DFT results

Al$_2$InN$_3$ (space group Imm2), +3.6% equibiaxial strain in (001) by PBEsol (remark: without LO-TO splitting) → top zone-centre optical mode 679 cm⁻¹
BCaPd$_3$ (space group P4mm) by r2SCAN (remark: without LO-TO splitting) → top zone-centre optical mode 524 cm⁻¹
TaWN (space group P31m) by MACE-MPA-0 (machine-learned potential) (remark: without LO-TO splitting) → top zone-centre optical mode 446 cm⁻¹
anti-ThCr2Si2-type BiLa$_2$O$_2$, +3.38% shear, axes [001] and [100] by HSE06 (remark: without LO-TO splitting) → top zone-centre optical mode 440 cm⁻¹